Computed values

Compound  Space group  Case  Functional  Result
Zn₄InP₅  P1̄, no. 2  -  r²SCAN+rVV10  density 4.49 g/cc; E_hull (compound itself excluded from the hull) 38 meV atom⁻¹; cohesive energy of the solid 2.97 eV per atom
In₄C₄PH₁₂ClF₁₂  Cm, no. 8  -  DFT-r2SCAN  density 3.60 g/cc; cohesive energy of the solid 3.90 eV per atom
Co2Sb2O5  P-1  -  r²SCAN+U+rVV10  density 5.31 g/cc; E_hull (compound itself excluded from the hull) 26 meV atom⁻¹
NbSi  Cmcm, no. 63  spin polarisation off  DFT-r2SCAN  density 6.55 g/cc; cohesive energy of the solid 6.16 eV per atom; electronic density of states at the Fermi level N(E_F) 0.513 per eV per atom
ZrRuF₈  C2/c, no. 15  -  r²SCAN+rVV10  density 4.11 g/cc; E_hull (compound itself excluded from the hull) 55 meV atom⁻¹; cohesive energy of the solid 4.94 eV per atom
LiCoCr₄S₈  F4̄3m, no. 216  -  DFT-r2SCAN  density 3.60 g/cc; E_hull (compound itself excluded from the hull) 21 meV atom⁻¹; cohesive energy of the solid 4.14 eV per atom; electronic density of states at the Fermi level N(E_F) 0.38 per eV per atom
ScAlP2  P3m1  -  r²SCAN+rVV10  density 2.84 g/cc; cohesive energy of the solid 4.92 eV per atom; electronic density of states at the Fermi level N(E_F) 0.126 per eV per atom
Fe3In2O6  P-1  -  r²SCAN+U  density 6.15 g/cc; E_hull (compound itself excluded from the hull) 87 meV atom⁻¹
Ge₂Se₃  P3̄1m, no. 162  spin polarisation off  r²SCAN+rVV10  density 4.59 g/cc; cohesive energy of the solid 3.51 eV per atom
La₄Zn₅P  Cmcm, no. 63  -  DFT-r2SCAN  density 5.95 g/cc; E_hull (compound itself excluded from the hull) 63 meV atom⁻¹; cohesive energy of the solid 3.26 eV per atom; electronic density of states at the Fermi level N(E_F) 0.86 per eV per atom
Pt₂IrO₆  P3̄1m, no. 162  -  r²SCAN+rVV10  density 10.96 g/cc; E_hull (compound itself excluded from the hull) 160 meV atom⁻¹; cohesive energy of the solid 4.72 eV per atom
TiV₄W₃  P4̄m2, no. 115  -  DFT-r2SCAN  density 11.31 g/cc; E_hull (compound itself excluded from the hull) 47 meV atom⁻¹; cohesive energy of the solid 5.93 eV per atom; electronic density of states at the Fermi level N(E_F) 1.03 per eV per atom
YTaF₈  P2₁/c, no. 14  -  r²SCAN+rVV10  density 5.54 g/cc; E_hull (compound itself excluded from the hull) -13 meV atom⁻¹; cohesive energy of the solid 5.90 eV per atom
HgFeVO₄  F4̄3m, no. 216  -  r²SCAN+U  density 4.41 g/cc; E_hull (compound itself excluded from the hull) 70 meV atom⁻¹
Cu2NiWS6  P21  -  r²SCAN+rVV10  density 4.85 g/cc; E_hull (compound itself excluded from the hull) 53 meV atom⁻¹; cohesive energy of the solid 4.48 eV per atom; electronic density of states at the Fermi level N(E_F) 0.13 per eV per atom
Cd₃Cr₈GeS₁₆  P4̄m2, no. 115  -  DFT-r2SCAN  density 4.07 g/cc; E_hull (compound itself excluded from the hull) 20 meV atom⁻¹; cohesive energy of the solid 3.89 eV per atom